DFT results

rock-salt SiC (Fm-3m) / PBE (remark: doubtful: it includes the strain energy of another functional's geometry) / relative energy E_rel (reference: R3m structure) 713.5 meV/atom